Simulation summary

GaF$_{3}$(01-12) surface with one added formula unit of GaF$_{3}$, reaction Ga(NH3)* + NH3(g) → Ga(NH3)2* at the added Ga atom (originally bonded to 6 F), simulation cell with a 2.01 nm² cross-section parallel to the surface
functional: RPBE//r2SCAN+rVV10
remark: not checked against measurements; a state may be metastable
reaction energy of the ligand's uptake: -0.99 eV

(01-12) surface of α-AlF$_{3}$ at its hexacoordinate site, reaction Al(NH2)* + F* + NH3(g) → Al(NH2)2* + HF(g) at a top Al atom (originally bonded to 6 F), simulation cell with a 1.92 nm² cross-section parallel to the surface
functional: RPBE//r2SCAN+rVV10
remark: not checked against measurements
reaction energy of the ligand's uptake: 0.68 eV

fluorine-terminated m-ZrO$_{2}$(-111) with a F surface density of 18.0 nm⁻², reaction ZrBr2* + F* + HBr(g) → ZrBr3* + HF(g) at a top Zr atom (originally bonded to 6 F; already out on the surface, 6.4 Å from its lattice site), rebuilt surface structure, A$_{cell}$ = 1.33 nm²
functional: HSE06-D3(BJ)//r2SCAN+rVV10
remark: not checked against measurements; the surface has many rebuilt forms, and lower ones may exist; the surface is metastable, as it has a lower form
reaction energy of the ligand's uptake: 0.11 eV

HfF$_{4}$ (-111), reaction Hf* + F* + Al(CH3)3(g) → Hf(CH3)* + AlF(CH3)2(g) at a top Hf atom (originally bonded to 6 F), simulation cell with a 1.78 nm² cross-section parallel to the surface
functional: rev-vdW-DF2//r2SCAN+rVV10
remark: not checked against measurements
reaction energy of the ligand's uptake: 0.25 eV

β-PbF2(111), reaction Pb* + F* + Zn(C2H5)2(g) → Pb(C2H5)* + ZnF(C2H5)(g) at a top Pb atom (originally bonded to 7 F), 1.35 nm² cell
functional: rev-vdW-DF2//r2SCAN+rVV10
remark: not checked against measurements; may include a rearrangement of the surface
reaction energy of the ligand's uptake: 1.80 eV

CuI (110), reaction Cu(py)* + pyridine(g) → Cu(py)2* (py = pyridine) at a top Cu atom (originally bonded to 3 I), simulation cell with a 1.52 nm² cross-section parallel to the surface
functional: r2SCAN+rVV10
remark: not checked against measurements; a state may be metastable; crowded by its periodic images; includes a rearrangement of the surface
reaction energy of the ligand's uptake: -0.70 eV

clean Y$_{2}$O$_{3}$(111), bixbyite (D5_3) structure, reaction Y* + Hdmae(g) → Y(dmae)* + H* (on O) (dmae = 2-dimethylaminoethoxide) at a top Y atom (originally bonded to 5 O), simulation cell with a 1.94 nm² cross-section parallel to the surface
functional: ωB97M-V//r2SCAN+rVV10
remark: not checked against measurements; a state may be metastable
reaction energy of the ligand's uptake: -3.19 eV

ZnF2(110), reaction Zn(CH3COO)* + F* + CH3COOH(g) → Zn(CH3COO)2* + HF(g) at a top Zn atom (originally bonded to 5 F), 1.65 nm² cell
functional: rev-vdW-DF2//r2SCAN+rVV10
remark: not checked against measurements; a state may be metastable
reaction energy of the ligand's uptake: -0.18 eV

LaCl$_{3}$ (10-10), reaction La(tfac)2* + Cl* + Htfac(g) → La(tfac)3* + HCl(g) (tfac = trifluoroacetylacetonate) at a top La atom (originally bonded to 8 Cl), simulation cell with a 1.96 nm² cross-section parallel to the surface
functional: r2SCAN+rVV10
remark: not checked against measurements
reaction energy of the ligand's uptake: 0.19 eV

CaF$_{2}$ (111), reaction Ca(C2H5)* + F* + C2H6(g) → Ca(C2H5)2* + HF(g) at a top Ca atom (originally bonded to 7 F), simulation cell with a 1.52 nm² cross-section parallel to the surface
functional: rev-vdW-DF2//r2SCAN+rVV10
remark: not checked against measurements
reaction energy of the ligand's uptake: 3.30 eV

SnF$_{4}$ (001), reaction SnI2* + F* + HI(g) → SnI3* + HF(g) at a top Sn atom (originally bonded to 6 F), simulation cell with a 1.65 nm² cross-section parallel to the surface
functional: HSE06-D3(BJ)//r2SCAN+rVV10
remark: not checked against measurements; a state may be metastable
reaction energy of the ligand's uptake: -0.09 eV

FeCl$_{2}$ (10-14), reaction Fe(py)* + pyridine(g) → Fe(py)2* (py = pyridine) at a top Fe atom (originally bonded to 5 Cl), simulation cell with a 1.50 nm² cross-section parallel to the surface
functional: RPBE//r2SCAN+rVV10
remark: not checked against measurements; its electronic state is in doubt
reaction energy of the ligand's uptake: -0.09 eV

SrF2(111), reaction Sr(CO)* + CO(g) → Sr(CO)2* at a top Sr atom (originally bonded to 7 F), 1.29 nm² cell
functional: rev-vdW-DF2//r2SCAN+rVV10
remark: not checked against measurements; a state may be metastable
reaction energy of the ligand's uptake: 1.62 eV

NiF$_{2}$ (110), reaction Ni(py)* + pyridine(g) → Ni(py)2* (py = pyridine) at a top Ni atom (originally bonded to 5 F), simulation cell with a 1.20 nm² cross-section parallel to the surface
functional: ωB97M-V//r2SCAN+rVV10
remark: not checked against measurements; a state may be metastable
reaction energy of the ligand's uptake: -0.46 eV

CuCl(110), reaction Cu(py)* + pyridine(g) → Cu(py)2* (py = pyridine) at a top Cu atom (originally bonded to 3 Cl), 1.60 nm² cell
functional: ωB97M-V//r2SCAN+rVV10
remark: not checked against measurements; the whole slab distorted, so it may not be the real surface
reaction energy of the ligand's uptake: -0.63 eV

HfF$_{4}$ (-111), reaction Hf(hfac)3* + F* + Hhfac(g) → Hf(hfac)4* + HF(g) at a top Hf atom (originally bonded to 6 F), simulation cell with a 1.78 nm² cross-section parallel to the surface
functional: ωB97M-V//r2SCAN+rVV10
remark: not checked against measurements; a state may be metastable
reaction energy of the ligand's uptake: 1.34 eV

CoCl2(10-14), reaction Co(N2H4)* + N2H4(g) → Co(N2H4)2* at a top Co atom (originally bonded to 5 Cl), 1.49 nm² cell
functional: RPBE//r2SCAN+rVV10
remark: not checked against measurements; its electronic state is in doubt
reaction energy of the ligand's uptake: -0.69 eV

α-PdCl$_{2}$(110), reaction Pd* + Cl* + C2H6(g) → Pd(C2H5)* + HCl(g) at a top Pd atom (originally bonded to 4 Cl), simulation cell with a 1.55 nm² cross-section parallel to the surface
functional: r2SCAN+rVV10
remark: not checked against measurements
reaction energy of the ligand's uptake: 1.63 eV

Cl-terminated m-HfO$_{2}$(-111) (9.2 Cl nm⁻²), reaction Hf(CH3COO)3* + Cl* + CH3COOH(g) → Hf(CH3COO)4* + HCl(g) at a top Hf atom (originally bonded to 4 O and 3 Cl), simulation cell with a 1.31 nm² cross-section parallel to the surface
functional: ωB97M-V//r2SCAN+rVV10
remark: not checked against measurements; includes the strain of a crowded layer; may include a rearrangement of the surface
reaction energy of the ligand's uptake: -0.33 eV

fluorinated MgO(111), with 13.1 F per nm², reaction Mg(CH3)* + F* + CH4(g) → Mg(CH3)2* + HF(g) at a top Mg atom (originally bonded to 3 O and 3 F), simulation cell with a 1.22 nm² cross-section parallel to the surface
functional: rev-vdW-DF2//r2SCAN+rVV10
remark: not checked against measurements
reaction energy of the ligand's uptake: 3.22 eV

MgF$_{2}$ (110), reaction Mg(CH3COO)* + F* + CH3COOH(g) → Mg(CH3COO)2* + HF(g) at a top Mg atom (originally bonded to 5 F), simulation cell with a 1.58 nm² cross-section parallel to the surface
functional: r2SCAN+rVV10
remark: not checked against measurements; a state may be metastable
reaction energy of the ligand's uptake: 0.10 eV

amorphous HfOF$_{2}$ (a-HfOF$_{2}$), reaction HfBr3* + F* + SiBr4(g) → HfBr4* + SiFBr3(g) at a top Hf atom (originally bonded to 6 F), simulation cell with a 1.39 nm² cross-section parallel to the surface
functional: HSE06-D3(BJ)//r2SCAN+rVV10
remark: not checked against measurements; a state may be metastable; one site of one small amorphous model
reaction energy of the ligand's uptake: 0.12 eV

MnCl$_{2}$ (10-14), reaction Mn(OiPr)* + Cl* + iPrOH(g) → Mn(OiPr)2* + HCl(g) at a top Mn atom (originally bonded to 5 Cl), simulation cell with a 1.58 nm² cross-section parallel to the surface
functional: rev-vdW-DF2//r2SCAN+rVV10
remark: not checked against measurements
reaction energy of the ligand's uptake: 0.47 eV

fluorinated rutile SnO$_{2}$(110) (9.3 F/nm²), reaction Sn(SCH3)3* + F* + CH3SH(g) → Sn(SCH3)4* + HF(g) at a top Sn atom (originally bonded to 5 O and 1 F), simulation cell with a 1.29 nm² cross-section parallel to the surface
functional: r2SCAN+rVV10
remark: not checked against measurements; a state may be metastable; sensitive to the slab's thickness
reaction energy of the ligand's uptake: 1.18 eV